First-principles data

| compound | symmetry | functional | energy of formation [eV/atom] |
|---|---|---|---|
| MoVTe4 | Cm | r2SCAN+D3(BJ) | -0.32 |